First-principles data

a Si dangling bond (backed by three O) near the interface of SiO2 on Si(001) (model 3), 3.6 Å into the amorphous SiO2 from interface 2, total charge 0, reaction: Si-H + HF → Si-F + H2 by r²SCAN+rVV10 (remark: one path at one site in one model; more than one step, with one saddle converged; not checked against measurements) -> forward barrier 1.61 eV, reverse barrier 2.56 eV
Si dangling bond bonded to two C atoms and one N atom near the interface between nitrided SiO2 and 4H-SiC(11-20), 0.6 Å into the 4H-SiC from interface 2, total charge 0, reaction: Si-H + HF → Si-F + H2 by DFT (r2SCAN) (remark: one path at one site in one model; not checked against measurements) -> forward barrier 1.32 eV, reverse barrier 2.01 eV, reaction energy (final less initial state) -0.69 eV
near-interface V_O, SiO2 on Si-strained Si0.75Ge0.25(001), 0.1 Å into the amorphous SiO2 from interface 1, total charge 0, reaction: Si-Si + H2 → Si-H + H-Si by r²SCAN+rVV10 (remark: one path at one site in one model; not checked against measurements) -> forward barrier 2.17 eV, reverse barrier 2.67 eV, reaction energy (final less initial state) -0.49 eV
a regular O atom near the interface of HfO2/SiO2 on Si(001), 1.0 Å into the amorphous SiO2 from interface 1, the upper (001) face of Si against SiO2, total charge +1, reaction: H in a bond of the channel → H on the interface's O by DFT (r2SCAN) (remark: one path at one site in one model; the reactants have a lower arrangement; not checked against measurements) -> forward barrier 1.26 eV, reaction energy (final less initial state) 0.14 eV
regular O atom near the a-Al2O3/a-InGaZn4O7 interface, 3.0 Å into the amorphous Al2O3 from interface 2, total charge +1, reaction: O-H → H on another O, sought towards the channel's middle by hybrid DFT (HSE06) (remark: one path at one site in one model; not checked against measurements) -> forward barrier 0.16 eV, reverse barrier 0.95 eV, reaction energy (final less initial state) -0.79 eV
regular Al-Sn bond near the interface of amorphous Al2O3 on SnO(001), 0.7 Å into the SnO from interface 1, total charge 0, reaction: Al-Sn + H2O → Al-OH + H-Sn by RPBE (remark: one path at one site in one model; an end point may not be fully relaxed; the reactants have a lower arrangement; not checked against measurements) -> forward barrier 2.58 eV, reaction energy (final less initial state) 0.94 eV
a regular Si-O bond near the interface of amorphous SiO2 on amorphous InGaZnO4 (model 2), 2.1 Å into the amorphous SiO2 from interface 1, total charge 0, reaction: Si-O + a free H atom → Si• + H-O by HISS (remark: one path at one site in one model; an end point may not be fully relaxed; a higher saddle may be missing; more than one step, with one saddle converged; the path dips below its start; not checked against measurements) -> forward barrier 1.02 eV
missing O atom near the interface of a Si4O5N2 film on Si(001), 0.3 Å into the amorphous Si4O5N2 from interface 1, total charge 0, reaction: Si-Si + HF → Si-F + H-Si by HISS (remark: one path at one site in one model; the reactants have a lower arrangement; not checked against measurements) -> forward barrier 0.47 eV, reaction energy (final less initial state) -2.62 eV
oxygen vacancy (V_O) close to the interface between amorphous HfO2 and amorphous InGa3Zn2O8, 0.9 Å into the amorphous HfO2 from interface 2, total charge +2, reaction: H in the O vacancy + H on a nearby anion → the vacancy + H2 by HISS (remark: one path at one site in one model; not checked against measurements) -> forward barrier 2.01 eV, reverse barrier 0.37 eV, reaction energy (final less initial state) 1.64 eV
near-interface Si dangling bond backed by three N, Si3N4 on the polar faces of GaN, 1.0 Å into the amorphous Si3N4 from interface 2, the N face, (000-1), of GaN against Si3N4, total charge 0, reaction: Si• + H2 → Si-H + H by r²SCAN+rVV10 (remark: one path at one site in one model; not checked against measurements) -> forward barrier 0.56 eV
oxygen vacancy (V_O) close to the interface between amorphous HfO2 and amorphous InGaZn4O7, 0.2 Å into the amorphous HfO2 from interface 1, total charge +2, reaction: H in the O vacancy + H on a nearby anion → the vacancy + H2 by HISS (remark: one path at one site in one model; may include a change elsewhere in the stack; not checked against measurements) -> forward barrier 1.14 eV, reverse barrier 1.40 eV, reaction energy (final less initial state) -0.26 eV
oxygen vacancy (V_O) close to the interface between amorphous Al2O3 and amorphous InGaZnO4, 0.4 Å into the amorphous Al2O3 from interface 2, total charge 0, reaction: the O vacancy + H2 → 2 H on its cations by HISS (remark: one path at one site in one model; the H2 is bound to the site; the start is hardly a minimum; not checked against measurements) -> forward barrier 0.01 eV, reaction energy (final less initial state) -1.05 eV
regular Al-O bond near the interface of amorphous Al2O3 on β-Ga2O3(-201), 1.7 Å into the amorphous Al2O3 from interface 1, total charge 0, reaction: among the atoms of Al-O + H2, a step that breaks Al-O and forms Al-H by DFT (r2SCAN) (remark: one path at one site in one model; a more direct path may be much lower; an end point may not be fully relaxed; the path dips below its start; not checked against measurements) -> forward barrier 0.21 eV
threefold-coordinated Ga with a dangling bond, bonded to two As and one O, near the interface of Al2O3 on the cation-terminated In0.5Ga0.5As(001) surface, 0.5 Å into the In0.5Ga0.5As from interface 1, the upper cation-terminated (001) face of In0.5Ga0.5As against Al2O3, total charge 0, reaction: Ga• + H2O → Ga-OH + H by LC-ωPBE (remark: one path at one site in one model; the dangling bond's spin starts on another atom; the released atom ends up bonded, not free; the reactants have a lower arrangement; not checked against measurements) -> forward barrier 0.96 eV
intact Al–O bond near the amorphous Al2O3/amorphous In3GaZn2O8 interface, 2.8 Å into the amorphous Al2O3 from interface 2, total charge 0, reaction: among the atoms of Al-O + HF, a step that breaks O-Al, Al-O, Al-O and O-H and forms Al-O, Al-O and O-H by r²SCAN+rVV10 (remark: one path at one site in one model; a more direct path may be much lower; an end point may not be fully relaxed; more than one step, with one saddle converged; not checked against measurements) -> forward barrier 0.55 eV, reverse barrier 0.93 eV
V_O near the a-SiO2/1L-MoS2 interface, 2.5 Å into the amorphous SiO2 from interface 1, total charge +1, reaction: Si-H-Si → Si-Si + H on a nearby anion by HISS (remark: one path at one site in one model; not checked against measurements) -> forward barrier 3.04 eV